SCAN run on NaAgGa2Te4 (I-4) (remark: doubtful: the cell and its end members may not have kept one structure) finished: ΔE_mix vs. I-42d AgGaTe2 and I-42d NaGaTe2 = 24.01 meV atom⁻¹